{"formula": "amorphous InGaO_x (In/Ga = 1/2)", "case": "Ga atom (bonded to 4 O; 3.03 Å from the defect) at an O vacancy (charge 0; the missing O was bonded to 2 In and 1 Ga; nearest metals In at 1.6 Å, Ga at 1.8 Å, In at 2.7 Å, Ga at 3.0 Å and Ga at 3.3 Å)", "xc": "HSE06 on r2SCAN geometries", "remark": "such values missed their lab check; a learned potential made the glass", "NQCC C_Q for Ga-71 [MHz]": 25.1}
{"formula": "amorphous indium gallium zinc oxide with an atomic ratio of In:Ga:Zn = 1:4:1", "case": "Ga atom (bonded to 4 O at 1.81 to 1.89 Å), defect-free quenched configuration #7", "xc": "LAK on r2SCAN geometries", "remark": "such values missed their lab check; a learned potential made the glass", "NQCC C_Q for Ga-71 [MHz]": 12.3}